Simulation summary

- α-cristobalite SiO2(101) with 4.9 single silanols per nm², band of the O-H stretch of hydrogen-bonded OH bonded to Si (one mode per cell) at the reacting site after the step O-SiMe3* + WF6 → O-WF5* + SiMe3F (earlier: SiMe3(NMe2) binds at O-H and loses NMe2 as HNMe2), 1.6 nm² cell: GGA-PBEsol (remark: not checked against measurements; the product may have lower forms; rough, from few k-points) per-cell infrared absorption intensity summed over x and y in the surface plane 470 km/mol